First-principles data

crystal	symmetry	theory	mixing enthalpy with respect to R3m CdGa4P4S and R3m CdGa4P4Se [meV/atom]
Cd2Ga8P8SeS	Pm, #6	DFT-HSE06	0.315